Computed values

r²SCAN+rVV10 gives the reaction O-H* + SiH2Cl2 → O-SiH2Cl* + HCl (first ligand exchange) on hydroxylated In2O3(111) (bixbyite) with 3.4 μ-OH per nm² (A_cell = 1.78 nm²) (remark: the saddle covers only part of the step; charges from the smooth valence density) a Bader charge of the reacting H atom at the transition state of 0.67 e, a Bader charge of the reacting Si atom at the transition state of 2.78 e and a Bader charge of the reacting Cl atom at the transition state of -0.74 e.